Simulation summary

Calculations on diffusion of aluminum along the Σ3 (112)[1-10] symmetrical tilt grain boundary in face-centered cubic iridium with DFT (PBEsol) (remark: the same calculation in r2SCAN missed its lab check; may depend on the cell's width) yield a change in diffusion activation energy from bulk to boundary (direction of lowest activation energy) of -1.37 eV and a difference between grain-boundary and bulk activation energies plus segregation energy (lowest-barrier direction) of -1.46 eV.